First-principles data

B3LYP predicts that Zn4O3S (I-42m) (+1.6% uniaxial strain along [110]) has a calculated energy gap of 2.61 eV.
r²SCAN+D3(BJ) predicts that CuIn3O (P4/mbm) has a formation energy from the elements of -0.14 eV per atom.